According to r2SCAN, Cu6Ge2Y [P4/mmm, #123] has a permittivity at 633 nm (ε1) of -7.4 and a permittivity at 633 nm (ε2) of 15.